- O vacancy with 2 N in place of 2 O beside it near the interface of monoclinic HfO2(001) on amorphous SiO2, 0.2 Å from interface 1 in m-HfO2: r2SCAN meta-GGA (remark: one site in one model; a metastable level in HSE06; involves a charge at which two N have bonded as N2 or its anion; the defect moves or rebonds away from this site; a nearby site is lower; a lower state of another sort isn't counted; includes a wider rearrangement of the stack; the same calculation in HSE06 missed its lab check) +5/+4 transition energy with respect to the valence-band top of monoclinic HfO2 1.71 eV